Calculated properties

Crystal & Symmetry & Method & Result \\
\hline
NaLa & P$\bar{3}$m1, No. 164 & r2SCAN meta-GGA & crystal elongation from the Wulff construction 1; flatness of the equilibrium crystal shape 2.22; Wulff area fraction of the main facet family 52 %; area fraction of {0001} facets in the Wulff shape 52 % \\
Eu$_{2}$H$_{3}$Br & P$\bar{3}$m1, No. 164 & r2SCAN meta-GGA & crystal elongation from the Wulff construction 1.02; flatness of the equilibrium crystal shape 1; Wulff-averaged surface energy 0.48 J m⁻²; formation energy at a particle size of 5 nm -1.056 eV per atom; area fraction of {0001} facets in the Wulff shape 16 % \\
CsGdTe4 & P4/nbm & r²SCAN+rVV10 & crystal elongation from the Wulff construction 1; flatness of the equilibrium crystal shape 1.2; Wulff area fraction of the main facet family 38 %; Wulff-averaged surface energy 0.43 J m⁻²; formation energy at a particle size of 5 nm -0.997 eV per atom; area fraction of {001} facets in the Wulff shape 28 % \\